DFT results

When cesium erbium vanadium bromide (CsErVBr6) in P312, No. 149 is calculated with r²SCAN+U+rVV10, the V site magnetic moment without 4f moments is 2.59 μ_B.
When thulium rhenium oxide (Tm5Re2O12) in C2/m, No. 12 is calculated with DFT (r2SCAN), the Re site magnetic moment without 4f moments is 0.23 μ_B.
We ran DFT (r2SCAN) on sodium dysprosium plutonium sulfide (Na4Dy3PuS8) in R-3m, No. 166 and found that its Pu site magnetic moment without 4f moments is 4.71 μ_B.
When Na3SmMn3O3(AsO4)3 in P63/m is calculated with r²SCAN+U, the Mn site magnetic moment without 4f moments is 3.34 μ_B.